compound  space group  case  method  remark  result
c-Si  -  Rh_i center, net magnetization 1 μB (q = 0), 0 μB (q = -1)  DD-r2SCAN  such values missed their lab check  E_rel (q = 0, from the q = -1 geometry) 0.21 eV; electron–phonon coupling strength (Huang–Rhys factor) in charge state 0, from the geometry of charge state -1 18; 1D effective phonon energy ħΩ, charge 0, 0/-1 CCD 11 meV; E_rel (q = -1, from the q = 0 geometry) 0.06 eV; electron–phonon coupling strength (Huang–Rhys factor) in charge state -1, from the geometry of charge state 0 6.2; 1D effective phonon energy ħΩ, charge -1, 0/-1 CCD 10 meV
m-HfO2  -  La_Hf–H_i, net magnetization 0 μB (q = 0), 1 μB (q = -1)  DD-r2SCAN  one charge is never the lowest (negative U); such values missed their lab check  E_rel (q = 0, from the q = -1 geometry) 1.08 eV; electron–phonon coupling strength (Huang–Rhys factor) in charge state 0, from the geometry of charge state -1 27; 1D effective phonon energy ħΩ, charge 0, 0/-1 CCD 33 meV; 1D effective phonon energy ħΩ, charge -1, 0/-1 CCD 30 meV
zinc-blende SiGe  F-43m  Ni on Si's site, an ordered alloy, net spin 2 μB at charge 0 and 1 μB at charge -1  DFT-r2SCAN  the same atoms are lower as another defect; the spin is unsure; such values missed their lab check  E_rel (q = 0, from the q = -1 geometry) 0.14 eV; electron–phonon coupling strength (Huang–Rhys factor) in charge state 0, from the geometry of charge state -1 12; 1D effective phonon energy ħΩ, charge 0, 0/-1 CCD 11 meV; E_rel (q = -1, from the q = 0 geometry) 0.05 eV; electron–phonon coupling strength (Huang–Rhys factor) in charge state -1, from the geometry of charge state 0 3.7; 1D effective phonon energy ħΩ, charge -1, 0/-1 CCD 13 meV
β-N4Si3  -  H_i center, spin state with total moment 0 μB for defect charge +1 and 1 μB for defect charge 0, metastable form of the defect at charge +1  DFT-HSE06  a lower electronic state was found; one charge is never the lowest (negative U); from an extrapolated curve; such values missed their lab check  E_rel (q = 0, from the q = +1 geometry) 2.77 eV
alpha-quartz O2Si  -  Mg_Si center, net magnetization 1 μB (q = -1), 0 μB (q = -2)  DD-r2SCAN  such values missed their lab check  E_rel (q = -1, from the q = -2 geometry) 1.53 eV; electron–phonon coupling strength (Huang–Rhys factor) in charge state -1, from the geometry of charge state -2 33; 1D effective phonon energy ħΩ, charge -1, -1/-2 CCD 39 meV; E_rel (q = -2, from the q = -1 geometry) 1.70 eV; electron–phonon coupling strength (Huang–Rhys factor) in charge state -2, from the geometry of charge state -1 31; 1D effective phonon energy ħΩ, charge -2, -1/-2 CCD 48 meV
4H-SiC  P63mc  interstitial Pt, net spin 0 μB at charge 0 and 1 μB at charge -1  DD-r2SCAN  from an extrapolated curve; such values missed their lab check  E_rel (q = -1, from the q = 0 geometry) 0.75 eV; electron–phonon coupling strength (Huang–Rhys factor) in charge state -1, from the geometry of charge state 0 23
α-Al2O3  -  V_O center, net magnetization 0 μB (q = 0), 1 μB (q = -1)  HISS  one charge is never the lowest (negative U); from an extrapolated curve; such values missed their lab check  E_rel (q = -1, from the q = 0 geometry) 1.73 eV; electron–phonon coupling strength (Huang–Rhys factor) in charge state -1, from the geometry of charge state 0 39
GaInO4Zn  P2/m  H_i–O_i, cation-ordered structure, total magnetic moment 1 μB for q = +2 and 0 μB for q = +1, metastable configuration at q = +1  HISS  the pair isn't bound at some charges; such values missed their lab check  E_rel (q = +2, from the q = +1 geometry) 1.54 eV; E_rel (q = +1, from the q = +2 geometry) 1.72 eV
beta-Ga2O3  C2/m  As_O center, 3-coordinate O site, mean O–Ga bond length 1.91 Å, spin-only moments 0 μB (charge +1) and 1 μB (charge 0), charge +1 in a higher-lying local minimum  DFT-HSE06  a lower electronic state was found; one charge is never the lowest (negative U); such values missed their lab check  E_rel (q = +1, from the q = 0 geometry) 1.72 eV
α-GaN  -  Cu_Ga center, net magnetization 3 μB (q = +1), 2 μB (q = 0)  DFT-HSE06  such values missed their lab check  E_rel (q = +1, from the q = 0 geometry) 0.35 eV; electron–phonon coupling strength (Huang–Rhys factor) in charge state +1, from the geometry of charge state 0 7.6; 1D effective phonon energy ħΩ, charge +1, +1/0 CCD 33 meV; E_rel (q = 0, from the q = +1 geometry) 0.36 eV; electron–phonon coupling strength (Huang–Rhys factor) in charge state 0, from the geometry of charge state +1 7.8; 1D effective phonon energy ħΩ, charge 0, +1/0 CCD 36 meV
monoclinic O2Zr  -  Hg_Zr center, net magnetization 1 μB (q = -1), 0 μB (q = -2)  DFT-HSE06  one charge is never the lowest (negative U); such values missed their lab check  E_rel (q = -1, from the q = -2 geometry) 0.82 eV; electron–phonon coupling strength (Huang–Rhys factor) in charge state -1, from the geometry of charge state -2 25; 1D effective phonon energy ħΩ, charge -1, -1/-2 CCD 25 meV; E_rel (q = -2, from the q = -1 geometry) 0.97 eV; electron–phonon coupling strength (Huang–Rhys factor) in charge state -2, from the geometry of charge state -1 30; 1D effective phonon energy ħΩ, charge -2, -1/-2 CCD 26 meV